Calculations on the aqueous cleavage of the Si-N bond of SiF3-N(SiH3)2 (a cluster model of silicon nitride) by HF (2 further explicit waters, etchant at 1 mol/L, associative path) with r2SCAN-D4/SMD//B3LYP-D4 (remark: this method missed its lab check) yield a relative free energy ΔG of the adduct INT3 at 25 °C with the separated reactants as reference of -27.7 kJ mol⁻¹ and a product-complex free energy at 25 °C, referenced to the free reactants of -35.2 kJ mol⁻¹.
With r²SCAN, we obtain for a Zn atom (bonded to 4 O; 3.02 Å from the defect) at an O vacancy with one H 2.1 Å away (charge -1; as H on metal; the missing O was bonded to 2 Ga and 1 Zn; the metals nearest to the vacant site are Ga at 1.4 Å, Ga at 1.4 Å, Zn at 1.9 Å, Ga at 3.8 Å and In at 3.8 Å) in InGaZnO4 in a low-density amorphous state at 5.24 g/cm³ (remark: not checked against measurements; a learned potential made the glass; metals trap two of the electrons, and in HSE06 such forms are almost never as stable as charge +1; without the cell's charged background, about 0.2 eV higher per unit of positive charge; with the core hole its sign may differ) an initial-state Zn 1s core-level binding energy shift relative to the Zn average in the defect-free film of 0.03 eV and an initial-state zinc 1s core-electron binding energy minus that of the same atom without the defect of -0.09 eV.
With r2SCAN+rVV10, we obtain for a Hf atom (bonded to 3 N and 5 C) of intact adsorbed HfCp(NMe2)3 on clean Pt(111) (coverage 0.94 per nm²) a bonded Hf–N distance of 2.19 angstrom, a shortest Hf–C bond length of 2.59 angstrom, a max. Hf-C bond distance of 2.65 angstrom and a vertical distance above the highest heavy atom of the adsorbate-free surface of 2.9 angstrom.
Calculations on oxidation by aqueous ClO⁻ of the Si–H bond in silicon modeled as a Si(SiH3)F2–H cluster (3 further explicit waters, etchant at 1 mol/L, multistep oxidation) with DLPNO-CCSD(T)/CBS//B3LYP-D4 plus ωB97M-V/SMD solvation (remark: this method missed its lab check; the change with temperature is unreliable; only the oxidant's O transfer was searched, and its Cl transfer may be much faster) yield a base-10 logarithm of the per-bond Eyring rate in s⁻¹ at 80 °C and an etchant concentration of 1 mol L⁻¹ of 5.2.
With LDA, we obtain for wurtzite GaN with Mg on 16.7% of the cation sites and Zr on 16.7% of the cation sites ((0001) film at +2% biaxial strain, one quasi-random Ga32Mg8Zr8N48 cell, lowest unconstrained path found for polarization reversal in 48 formula units) (remark: not checked against measurements) a polarisation switching barrier of 76.0 meV per formula unit.
Calculations on an O atom (bonded to 2 Si at 1.61 to 1.62 Å with an angle of 132°; 2.2 Å from the defect's centre; 5.7 Å into the amorphous SiO2 from the other interface) at an O vacancy (charge 0; 5.8 Å into the amorphous SiO2 from the interface) in a stack of layer of (100)-oriented o-Hf0.5Zr0.5O2 with an amorphous SiO2 underlayer with HSE06 ΔSCF (remark: atoms' shifts narrowly missed their lab check; one small model of the interface; the alloy is an ordered stand-in; includes this model's interface dipole) yield an O 1s core-level binding-energy shift relative to the mean line inside the defect-free orthorhombic Hf0.5Zr0.5O2 of 1.59 eV.
Calculations on gaseous La(NMe2)2(OH) (name: bis(dimethylamido)(hydroxo)lanthanum) with G0W0@ωB97X-D3(BJ)//ωB97X-D3(BJ) (remark: not checked against measurements) yield an ionisation energy of occupied level 13, counted from the highest, degenerate levels grouped of 14.9 eV, an ionisation energy of occupied level 14, counted from the highest, degenerate levels grouped of 15.4 eV, an ionisation energy of occupied level 15, counted from the highest, degenerate levels grouped of 19.2 eV, an ionisation energy of occupied level 16, counted from the highest, degenerate levels grouped of 22.3 eV, an ionisation energy of occupied level 17, counted from the highest, degenerate levels grouped of 24.3 eV and an ionisation energy of occupied level 18, counted from the highest, degenerate levels grouped of 24.3 eV.
Calculations on AlN, layered hexagonal, buckling suppressed by constraint, cation-site dopants Mg (8.33%) and Hf (8.33%) (clamped to the wurtzite phase's (0001) plane at -2% biaxial strain, one quasi-random Al40Mg4Hf4N48 cell) with HSE06 on r2SCAN+rVV10 geometries (remark: not checked against measurements) yield a ΔEv (Ev minus that of the wurtzite film, anion-referenced) of 1.32 eV and a CBM relative to the wurtzite film's CBM (anion-aligned) of 0.45 eV.
Calculations on the reaction CH3N* → CH2N* + H* on Al-terminated NiAl(100) with optB88-vdW//rev-vdW-DF2 (remark: not checked against measurements) yield an energy of reaction with all species adsorbed separately of -0.06 eV.
Calculations on the reaction SiH2I* → SiHI* + H* on Si/Ti-terminated Ti5Si3(0001) with rev-vdW-DF2 (remark: not checked against measurements; the program warned about an electronic state) yield an energy of reaction with all species adsorbed separately of -0.85 eV.
With PW6B95-D3(BJ)//ωB97X-D3(BJ) (ωB97X-V for some structures), we obtain for the product complex of the gas-phase abstraction Ni(acac)2 + NH2 → Ni(CH3C(O)CHC(CH2)O)(acac) + NH3 (quartet; acac: acetylacetonate) (remark: not checked against measurements; a ground state's spin is unsure) a relative enthalpy at 298 K (vs. separated reactants) of -123.6 kJ mol⁻¹.
Calculations on a surface O atom (bonded to H and Zr, and to Sn of the adsorbate; accepting an H bond from O; 0.4 Å above the adsorbate-free surface's top heavy atom) beside intact adsorbed Sn(NMe2)4 on ZrO2(-111) (monoclinic, hydroxylated, bridging OH at 4.5 nm⁻²) (coverage 0.75 per nm²) with HSE06 ΔSCF on r2SCAN+rVV10 geometries (remark: its lab check passed, but had no case like this; a bond of the surface opens) yield a binding energy Eb of the oxygen 1s level with respect to the vacuum level of the surface without adsorbates (calibrated to one measured line) of 536.07 eV and an O 1s core-level shift with respect to the substrate line of 1.43 eV.